Simulation summary

GaBAs2 [P-4m2] (-1.2% biaxial strain in the (001) plane) was studied in MS2, where its theoretical band gap equals 0.44 eV.